Relaxed structures from a DFT study of the reaction O-H* + O-Sn(NMe2)3* → (O)2Sn(NMe2)2* + HNMe2 (later ligand exchange; following O-H* + Sn(NMe2)4 → O-Sn(NMe2)3* + HNMe2; the grafted Sn is bonded to two O of the surface) on hydroxylated monoclinic HfO2(-111), with 2.3 terminal OH and 2.3 bridging OH per nm²

They can include metastable forms and reference structures, such as a clean host or a free molecule. Learned potentials proposed many of the starting structures, and made any amorphous part.

A slab (C4H22Hf36N2O78Sn), relaxed in r2SCAN+rVV10 with the first 45 atoms held:
143
Lattice="11.8704 0 0 -4.9449 11.0328 0 0 0 27.5" pbc="T T F"
H 5.751 0.775 6.004
H 0.148 4.439 6
H 6.411 8.122 6.001
O 6.536 0.742 6.556
O 0.933 4.409 6.553
O 7.196 8.091 6.554
H 7.313 2.317 6.789
H 1.708 5.995 6.787
H -3.897 9.674 6.787
O 7.827 3.063 7.194
O 2.221 6.74 7.193
O -3.384 10.418 7.194
O 10.59 0.437 7.717
O 4.985 4.115 7.717
O -0.62 7.793 7.717
O 4.18 0.523 7.891
O -1.425 4.201 7.891
O 4.84 7.878 7.891
O 1.743 1.992 8.309
Hf 9.5 2.307 8.263
O 8.008 5.67 8.308
Hf 3.895 5.984 8.263
O 2.403 9.348 8.307
Hf -1.71 9.662 8.263
Hf 6.26 0.164 8.485
O 8.253 0.694 8.528
Hf 3.756 2.563 8.468
Hf 0.655 3.841 8.484
O 2.648 4.372 8.528
Hf -1.849 6.241 8.467
Hf 6.92 7.519 8.484
O -2.957 8.05 8.527
Hf 4.416 9.918 8.467
Hf 0.508 0.409 8.787
Hf 6.774 4.087 8.787
Hf 1.168 7.764 8.787
O 5.817 2.116 9.188
O 0.213 5.793 9.187
O 6.478 9.47 9.187
O -0.556 2.245 9.378
O 5.71 5.923 9.378
O 0.104 9.6 9.378
O 8.502 3.201 9.728
O 2.897 6.879 9.728
O -2.708 10.556 9.728
O 3.695 2.769 10.434
O -1.903 6.467 10.442
O 4.362 10.117 10.433
O 6.615 0.141 10.779
O 1.005 3.838 10.792
O 7.284 7.507 10.8
O 0.207 0.299 10.939
O 6.467 3.975 10.937
O 0.868 7.654 10.945
Hf 5.487 1.976 11.294
Hf -0.133 5.671 11.323
Hf 6.161 9.328 11.298
Hf -0.266 2.283 11.539
Hf 5.999 5.962 11.532
Hf 0.399 9.629 11.546
O 4.224 0.414 11.612
O -1.389 4.087 11.598
O 4.887 7.767 11.613
O 9.628 1.674 11.671
Hf 8.512 3.481 11.74
O 4.017 5.36 11.671
O -1.575 9.04 11.701
Hf -2.698 10.855 11.749
Hf 2.908 7.168 11.756
Hf 8.362 0.109 11.979
Hf 2.749 3.803 11.984
Hf -2.822 7.468 12.033
O 1.765 1.809 12.346
O 8.031 5.469 12.337
O 2.446 9.139 12.36
O 7.232 1.936 12.495
O 1.625 5.635 12.531
O -3.961 9.309 12.511
O 4.541 3.007 12.844
O 5.21 10.36 12.84
O -1.076 6.641 12.9
O -0.271 2.577 13.571
O 5.969 6.2 13.573
O 0.428 9.927 13.563
O 8.803 3.489 13.884
O 3.221 7.199 13.945
O -2.416 10.932 13.912
O 2.423 3.674 14.091
O 3.097 11.007 14.088
O -3.195 7.329 14.151
Hf 7.713 5.313 14.445
Hf 1.474 1.703 14.505
Hf 2.143 9.034 14.52
O 5.6 1.401 14.729
O 6.25 8.745 14.709
Hf 7.591 1.917 14.792
Hf 4.493 3.213 14.807
Hf 1.984 5.613 14.826
Hf -3.621 9.331 14.799
Hf 5.154 10.558 14.804
O -0.023 5.084 14.875
O 0.225 0.121 14.964
Hf -1.272 3.451 15.04
O 6.505 3.751 14.992
Hf -1.128 6.9 14.954
O 0.911 7.459 15.032
Hf -0.594 10.839 15.004
Hf 5.042 7.137 15.053
O -1.518 8.962 15.264
O 9.663 1.568 15.418
O 4.08 5.244 15.436
O 3.267 1.681 15.576
O 9.425 5.25 15.571
O 3.933 9.014 15.598
O 0.412 2.699 16.112
O 6.781 6.357 16.085
O 1.072 10.08 16.1
H 0.934 3.438 16.513
H 1.584 10.834 16.495
O 7.302 1.347 16.731
O 1.782 5.005 16.767
O -3.825 8.983 16.759
H 2.628 4.926 17.218
H 8.104 1.292 17.257
Sn 8.177 7.125 17.321
N -1.556 6.985 17.36
H -1.611 4.895 17.724
H -1.471 9.073 17.683
H 0.091 8.249 17.751
H -0.026 5.657 17.957
C -0.966 8.172 18.021
C -1.103 5.783 18.097
H 5.829 5.465 18.218
N 7.502 6.402 19.072
H -1.043 8.101 19.112
H -1.318 5.867 19.168
C 6.139 5.908 19.165
H 5.419 6.694 19.44
H 6.086 5.128 19.934
H -2.869 7.349 20.204
C 7.98 6.981 20.313
H 7.357 7.817 20.662
H 7.986 6.22 21.103

A slab (C4H22Hf36N2O78Sn), relaxed in r2SCAN+rVV10 with the first 45 atoms held:
143
Lattice="11.8704 0 0 -4.9449 11.0328 0 0 0 27.5" pbc="T T F"
H 5.751 0.775 6.004
H 0.148 4.439 6
H 6.411 8.122 6.001
O 6.536 0.742 6.556
O 0.933 4.409 6.553
O 7.196 8.091 6.554
H 7.313 2.317 6.789
H 1.708 5.995 6.787
H -3.897 9.674 6.787
O 7.827 3.063 7.194
O 2.221 6.74 7.193
O -3.384 10.418 7.194
O 10.59 0.437 7.717
O 4.985 4.115 7.717
O -0.62 7.793 7.717
O 4.18 0.523 7.891
O -1.425 4.201 7.891
O 4.84 7.878 7.891
O 1.743 1.992 8.309
Hf 9.5 2.307 8.263
O 8.008 5.67 8.308
Hf 3.895 5.984 8.263
O 2.403 9.348 8.307
Hf -1.71 9.662 8.263
Hf 6.26 0.164 8.485
O 8.253 0.694 8.528
Hf 3.756 2.563 8.468
Hf 0.655 3.841 8.484
O 2.648 4.372 8.528
Hf -1.849 6.241 8.467
Hf 6.92 7.519 8.484
O -2.957 8.05 8.527
Hf 4.416 9.918 8.467
Hf 0.508 0.409 8.787
Hf 6.774 4.087 8.787
Hf 1.168 7.764 8.787
O 5.817 2.116 9.188
O 0.213 5.793 9.187
O 6.478 9.47 9.187
O -0.556 2.245 9.378
O 5.71 5.923 9.378
O 0.104 9.6 9.378
O 8.502 3.201 9.728
O 2.897 6.879 9.728
O -2.708 10.556 9.728
O 3.695 2.769 10.434
O -1.902 6.467 10.442
O 4.363 10.117 10.433
O 6.615 0.142 10.779
O 1.005 3.838 10.792
O 7.284 7.507 10.8
O 0.207 0.299 10.94
O 6.467 3.975 10.937
O 0.868 7.653 10.945
Hf 5.487 1.976 11.294
Hf -0.132 5.671 11.323
Hf 6.161 9.328 11.298
Hf -0.267 2.283 11.539
Hf 5.999 5.961 11.531
Hf 0.399 9.63 11.546
O 4.224 0.414 11.613
O -1.389 4.087 11.598
O 4.886 7.767 11.613
O 9.628 1.674 11.672
Hf 8.512 3.482 11.739
O 4.016 5.36 11.671
O -1.574 9.04 11.701
Hf -2.698 10.856 11.749
Hf 2.908 7.167 11.756
Hf 8.363 0.109 11.979
Hf 2.749 3.803 11.984
Hf -2.822 7.469 12.032
O 1.764 1.808 12.347
O 8.031 5.469 12.337
O 2.446 9.139 12.36
O 7.232 1.937 12.496
O 1.624 5.635 12.531
O -3.96 9.308 12.512
O 4.541 3.006 12.844
O 5.211 10.361 12.84
O -1.076 6.641 12.9
O -0.272 2.576 13.573
O 5.968 6.199 13.571
O 0.429 9.927 13.562
O 8.804 3.491 13.885
O 3.221 7.198 13.945
O -2.417 10.932 13.912
O 2.422 3.674 14.091
O 3.097 11.008 14.087
O -3.195 7.328 14.152
Hf 7.712 5.314 14.444
Hf 1.473 1.702 14.506
Hf 2.142 9.034 14.519
O 5.601 1.401 14.729
O 6.25 8.745 14.708
Hf 7.591 1.917 14.792
Hf 4.493 3.213 14.807
Hf 1.984 5.612 14.825
Hf -3.621 9.329 14.8
Hf 5.153 10.558 14.804
O -0.025 5.084 14.877
O 0.225 0.12 14.969
Hf -1.273 3.452 15.042
O 6.505 3.751 14.993
Hf -1.126 6.902 14.954
O 0.912 7.459 15.032
Hf -0.594 10.839 15.003
Hf 5.041 7.137 15.052
O -1.516 8.963 15.262
O 9.662 1.569 15.419
O 4.08 5.244 15.435
O 3.268 1.681 15.576
O 9.42 5.253 15.578
O 3.933 9.015 15.597
O 0.411 2.699 16.113
O 6.777 6.355 16.083
O 1.072 10.08 16.099
H 0.934 3.438 16.514
H 1.585 10.835 16.494
O 7.302 1.344 16.731
O 1.785 5.004 16.766
O -3.822 8.97 16.758
H 2.631 4.926 17.216
H 8.106 1.287 17.254
Sn 8.185 7.109 17.312
N -1.544 6.989 17.357
H -1.598 4.899 17.722
H -1.462 9.076 17.676
H 0.1 8.254 17.755
H -0.011 5.66 17.949
C -0.958 8.177 18.018
C -1.087 5.788 18.092
H 5.904 5.369 18.175
N 7.521 6.375 19.05
H -1.04 8.106 19.109
C 6.235 5.714 19.155
H -1.298 5.872 19.164
H 5.461 6.375 19.576
H 6.316 4.839 19.812
H -2.879 7.363 20.184
C 8.042 6.842 20.317
H 7.351 7.535 20.819
H 8.218 5.998 20.998

A slab (C4H22Hf36N2O78Sn), relaxed in r2SCAN+rVV10 with the first 45 atoms held:
143
Lattice="11.8704 0 0 -4.9449 11.0328 0 0 0 27.5" pbc="T T F"
H 5.751 0.775 6.004
H 0.148 4.439 6
H 6.411 8.122 6.001
O 6.536 0.742 6.556
O 0.933 4.409 6.553
O 7.196 8.091 6.554
H 7.313 2.317 6.789
H 1.708 5.995 6.787
H -3.897 9.674 6.787
O 7.827 3.063 7.194
O 2.221 6.74 7.193
O -3.384 10.418 7.194
O 10.59 0.437 7.717
O 4.985 4.115 7.717
O -0.62 7.793 7.717
O 4.18 0.523 7.891
O -1.425 4.201 7.891
O 4.84 7.878 7.891
O 1.743 1.992 8.309
Hf 9.5 2.307 8.263
O 8.008 5.67 8.308
Hf 3.895 5.984 8.263
O 2.403 9.348 8.307
Hf -1.71 9.662 8.263
Hf 6.26 0.164 8.485
O 8.253 0.694 8.528
Hf 3.756 2.563 8.468
Hf 0.655 3.841 8.484
O 2.648 4.372 8.528
Hf -1.849 6.241 8.467
Hf 6.92 7.519 8.484
O -2.957 8.05 8.527
Hf 4.416 9.918 8.467
Hf 0.508 0.409 8.787
Hf 6.774 4.087 8.787
Hf 1.168 7.764 8.787
O 5.817 2.116 9.188
O 0.213 5.793 9.187
O 6.478 9.47 9.187
O -0.556 2.245 9.378
O 5.71 5.923 9.378
O 0.104 9.6 9.378
O 8.502 3.201 9.728
O 2.897 6.879 9.728
O -2.708 10.556 9.728
O 3.695 2.75 10.429
O -1.901 6.46 10.44
O 4.358 10.125 10.429
O 6.606 0.142 10.788
O 1.008 3.824 10.782
O 7.286 7.512 10.793
O 0.204 0.293 10.937
O 6.473 3.979 10.939
O 0.865 7.658 10.946
Hf 5.497 1.972 11.286
Hf -0.115 5.658 11.295
Hf 6.149 9.331 11.29
Hf -0.276 2.273 11.531
Hf 6.008 5.96 11.54
O 4.226 0.409 11.639
O -1.383 4.091 11.596
O 4.883 7.771 11.585
Hf 0.388 9.629 11.585
O 9.623 1.683 11.676
O 4.021 5.36 11.671
O -1.585 9.027 11.702
Hf -2.689 10.836 11.75
Hf 8.507 3.517 11.767
Hf 2.913 7.178 11.756
Hf 8.359 0.122 11.972
Hf 2.758 3.802 11.958
Hf -2.844 7.449 12.021
O 1.776 1.775 12.346
O 8.037 5.492 12.365
O 2.425 9.154 12.36
O 7.228 1.947 12.502
O 1.629 5.632 12.504
O -3.977 9.309 12.517
O 4.557 3.011 12.821
O 5.19 10.348 12.836
O -1.05 6.644 12.875
O -0.271 2.555 13.554
O 5.975 6.249 13.551
O 0.365 9.878 13.628
O 8.817 3.482 13.902
O 3.201 7.201 13.921
O 2.419 3.669 14.036
O -2.389 10.862 13.984
O -3.132 7.374 14.146
O 3.084 11.019 14.079
Hf 1.471 1.698 14.472
Hf 2.135 9.014 14.505
Hf 7.667 5.422 14.605
O 6.242 8.788 14.739
O 5.609 1.406 14.753
Hf 7.608 1.939 14.777
Hf 4.503 3.25 14.768
O 0.015 5.034 14.782
Hf 2.013 5.601 14.77
Hf -3.705 9.323 14.772
Hf 5.113 10.572 14.799
O 0.199 0.138 14.913
Hf -1.078 6.783 14.861
Hf -1.276 3.433 15.022
O 6.512 3.749 14.982
Hf 5.078 7.116 15.101
O 0.921 7.418 15.057
Hf -0.571 10.927 15.118
O 9.659 1.564 15.437
O 4.044 5.225 15.394
O 3.272 1.746 15.522
O -1.458 8.894 15.468
O -2.341 5.265 15.567
O 3.917 9.03 15.596
O 6.647 6.347 16.024
O 0.426 2.68 16.094
O 1.139 10.062 16.105
H 0.955 3.442 16.459
H 1.674 10.814 16.476
O 7.324 1.351 16.734
O 1.772 4.923 16.717
O -3.779 9.186 16.812
H 2.629 4.83 17.143
H 8.156 1.3 17.213
Sn -1.971 8.909 17.412
H 1.724 0.549 17.512
N -1.093 7.073 17.691
H 0.81 7.989 17.72
N -1.231 10.839 17.684
H 2.948 1.744 17.947
H 8.994 5.989 18.003
C 2.624 0.714 18.103
H 0.791 6.266 18.083
H -1.373 5.088 18.244
C 0.264 7.208 18.255
H 5.316 0.977 18.377
C -1.866 6.052 18.405
H 0.68 10.279 18.41
C 4.864 0.002 18.584
H 2.382 0.576 19.164
H 0.248 7.431 19.329
H -1.899 6.235 19.486
H -0.393 11.009 19.634
